Simulation summary

formula; symmetry; system; theory; remark; result
reactant adduct in the vapor-phase ligand-exchange step Al(CH₃)₂Cl + SiH₂I₂ → Al(CH₃)₂I + SiH₂ClI; -; spin-zero state; ωB97X-D3(BJ); -; "Al-Cl bond length (bond that breaks during the reaction) 2.15 Å; Mayer bond order of the reaction's scissile Al–Cl bond 1.00; Si-I bond length (bond that breaks during the reaction) 2.45 Å; Mayer bond order of the reaction's scissile Si–I bond 1.03; Al–I separation for the bond created by the reaction 2.85 Å; Al-I Mayer bond order (bond formed by the reaction) 0.34"
an extra In atom in amorphous Ta4N5; -; relaxed from the largest voids, mean over sites; RPBE on r²SCAN geometries; "the same calculation in r2SCAN missed its lab check; a learned potential made the glass; other atoms move most in some hops; single hops understate the barrier to diffusion"; lowest hopping barrier (single jump) 1.55 eV
amorphous InGaZnO_x (In/Ga/Zn molar ratio 1/4/1); -; "O atom (bonded to 3 Ga; 2.83 Å from the defect) at interstitial H (charge -1; as H on metal; nearest metals Ga at 1.6 Å, Ga at 2.1 Å, In at 3.1 Å, Ga at 3.3 Å and Ga at 3.4 Å)"; r2SCAN; "such values missed their lab check; a learned potential made the glass; usually not the lowest form at this charge; includes a lasting rearrangement of the glass"; "¹⁷O NMR quadrupolar coupling parameter C_Q 4.84 MHz; EFG tensor asymmetry 0.30"
Ga-Zn-O in the amorphous phase (Ga:Zn at. ratio 5:1); -; "Zn atom (bonded to 4 O; 3.14 Å from the defect) at interstitial H (charge +1; as a hydroxyl; nearest metals Ga at 2.3 Å, Zn at 2.3 Å, Ga at 2.6 Å, Ga at 2.7 Å and Ga at 2.8 Å)"; r2SCAN; "not checked against measurements; a learned potential made the glass; includes a lasting rearrangement of the glass; without the cell's charged background, about 0.2 eV higher per unit of positive charge; with the core hole its sign may differ"; "initial-state ΔBE(Zn 1s) vs. the Zn mean in the defect-free film -0.37 eV; Zn 1s BE shift (initial state only, same atom, defective minus pristine) -0.03 eV"
Ti₂AlC; P6₃/mmc; vacancy-mediated sodium diffusion, replacing aluminum, with an aluminum-site vacancy as its partner; optB86b-vdW on r²SCAN geometries; "the same calculation in r2SCAN missed its lab check; a structure wasn't relaxed in its final electronic state; diffusion in real samples may be far faster"; activation energy for diffusion including the vacancy formation energy relative to bulk aluminum 3.71 eV
gaseous BH(tBu)2⁻; -; doublet, anion of: bis(tert-butyl)borane; ωB97X-D3(BJ); "more diffuse functions might bind the anion more; the ion is at best metastable"; "distance between the central B atom and a coordinating H atom 1.228 Å; distance between the central B atom and a coordinating C atom 1.636 Å; angle subtended at B by two C atoms 125 deg; smallest carbon–boron–hydrogen angle 112 deg; widest angle at boron between B–C and B–H bonds 114 deg"
R3m-phase InGaZnO₄ doped on the O site at Br/(Br + O) = 2.78 at.% (1.4×10²¹ Br atoms/cm³); -; Ga and Zn each in their own layers, supercell of neutral dopants, m dopant site with 1 Ga and 3 Zn nearest neighbors, lattice constants from undoped r2SCAN, SOC not included; r2SCAN; not checked against measurements; number of free electrons per dopant atom 1
amorphous InGaZnO₄ with 6.9 OH/nm²; -; band of the Zr-O stretch of OH bonded to In and Zr (one mode per cell) at the reacting site before the step O-ZrCl3* + H2O → O-ZrCl2(OH)* + HCl (earlier: ZrCl4 binds at O-H and loses Cl as HCl), supercell cross-section 1.2 nm²; r²SCAN+rVV10; "not checked against measurements; one small patch, and a learned potential made the glass; other bonds also changed, which the equation doesn't show; less sure, as it couples to atoms that were held"; infrared band strength per cell for out-of-plane polarisation 6.0 km/mol
rhombohedral perovskite LAO; -; manganese atom occupying an aluminum lattice site, overall spin moment 4 μB when the defect charge is 0, 5 μB when it is -1; DD-r²SCAN; -; "offset ΔQ of the potential energy curve minima for charge states 0 and -1 2.56 amu^½ Å; maximum atomic displacement between charge states 0 and -1 0.16 Å"
amorphous InGaZnO_x (In/Ga/Zn molar ratio 3/1/1); -; "In atom (bonded to 5 O; 3.83 Å from the defect) at interstitial H (charge -1; as H on metal; nearest metals In at 1.9 Å, In at 2.0 Å, Zn at 2.7 Å, Ga at 2.9 Å and In at 3.4 Å)"; LAK on r²SCAN geometries; "such values missed their lab check, which had only other elements; a learned potential made the glass; usually not the lowest form at this charge"; QCC C_Q for In-115 116 MHz
monoclinic gallium(III) oxide; -; sulfur atom occupying an oxygen lattice site neighboring a chlorine atom occupying an oxygen lattice site, charge +1, on the O site with 3 Ga at 1.84 to 1.94 Å, atom: Cl with 3 Ga at 2.26 to 2.47 Å and 3 O at 2.82 to 2.91 Å, part of the defect; r2SCAN; -; net Bader charge on Cl in the ground state -0.64 e
PdSi; Pnma; free-standing 1.68 nm thick (100) film, 24 atomic layers, both faces Si-terminated and cut 0.97 Å above the next Pd layer, 300 K, current along [010]; r2SCAN; not checked against measurements; "Sharvin conductance per unit width with EF shifted by -0.2 eV 9.53 G₀/nm; Sharvin conductance per unit width with EF shifted by -0.1 eV 8.73 G₀/nm; Sharvin conductance per unit width with EF shifted by +0.1 eV 8.43 G₀/nm; Sharvin conductance per unit width with EF shifted by +0.2 eV 8.41 G₀/nm"
Ga-Zn-O in the amorphous phase (Ga:Zn at. ratio 1:2); -; "O atom (bonded to 2 Ga and 1 Zn; 2.82 Å from the defect) at interstitial H (charge -1; as H on metal; nearest metals Ga at 1.7 Å, Zn at 1.7 Å, Ga at 2.6 Å, Zn at 2.9 Å and Zn at 3.3 Å)"; LAK on r²SCAN geometries; "such values missed their lab check; a learned potential made the glass; usually not the lowest form at this charge; the sign means little, as η is near 1"; ¹⁷O NMR quadrupolar coupling parameter C_Q 4.52 MHz
pristine bixbyite-type Y₂O₃(111); -; O atom (bonded to Mo) of intact adsorbed MoO2Cl2, at a coverage of 0.52/nm²; HSE06 ΔSCF on r²SCAN+rVV10 geometries; "its lab check passed, but had no case like this; partly dissociated, with a bond stretched by over 18%; at best metastable, as a reacted form is lower; less sure, as electrons probably drifted into a level that the hole pulls down"; "O 1s BE (vs. E_vac of the adsorbate-free surface, one-point calibration to experiment) 536.28 eV; O 1s core-level shift with respect to the substrate line 2.53 eV"
hydroxylated monoclinic ZrO₂(-111) surface (4.5 bridging OH/nm²); -; "surface O atom (bonded to 3 Zr, and to Al of the adsorbate; 0.8 Å below the adsorbate-free surface's top heavy atom) beside intact adsorbed AlCl3, at a coverage of 0.75/nm²"; PBEsol ΔSCF on r²SCAN+rVV10 geometries; "its lab check passed, but had no case like this; a bond of the surface opens"; "O 1s BE (vs. E_vac of the adsorbate-free surface, one-point calibration to experiment) 534.98 eV; O 1s core-level shift with respect to the substrate line 0.15 eV"
Ga at the As site near the GaAs(110) interface with HfO₂ on top; -; 7.3 Å deep in GaAs, measured from interface 1 (upper (110) face of GaAs against HfO₂), 4 Ga neighbours; HISS; "one site in one model; shallow levels aren't counted"; "stable charge state q at EF = EV (GaAs) 1 e; q(EF = E_CBM), GaAs -2 e"